Computed values

Calculations on SnPt2Se6 (C2/m) (-1% uniaxial strain along [010]) with r2SCAN+D3(BJ) yield an electron effective mass of 0.42 m0.
Calculations on C5FeS5 (C2/c) with r2SCAN+rVV10 (remark: doubtful) yield an electron effective mass of 2.95 m0.
With r2SCAN, we obtain for Ge2Sn3ZnO6 (P4mm) (at 1 GPa) an electron effective mass of 0.37 m0.
Calculations on Si6H22N2O6P2 (P21/c) with rVV10 (remark: doubtful) yield an electron effective mass of 1.83 m0.
Calculations on AgCrP2S6 (P2/c) (-1.2% uniaxial strain along [001]) with rev-vdW-DF2 (remark: not the ground state) yield an electron effective mass of 1.49 m0.
With N12, we obtain for BaCF (C2/m) (strained +3% in shear between [100] and [010]) an electron effective mass of 0.96 m0.
Calculations on ZnN6 (C2) (+2.4% equibiaxial strain in (010), other strain components zero) with PBEsol (remark: doubtful) yield an electron effective mass of 1.37 m0.
With PBEsol, we obtain for PdSrCl6 (R-3) an electron effective mass of 2.07 m0.
Calculations on Nb2SrBa3O9 (P-3m1) (under uniaxial strain of +1.2% in the [11-20] direction) with PBEsol (remark: doubtful: the result may have an error that comes from the set-up or the analysis) yield an electron effective mass of 0.91 m0.
With r2SCAN, we obtain for Zr3Ca4O10 (I4/mmm) (at 6 GPa) an electron effective mass of 0.53 m0.
Calculations on CdB2O4 (I4/m) (under uniaxial strain of -2.4% in the [001] direction) with GLLB-SC yield an electron effective mass of 0.67 m0.
With rev-vdW-DF2, we obtain for InGa3S4 (R3m) (at 2 GPa) an electron effective mass of 0.16 m0.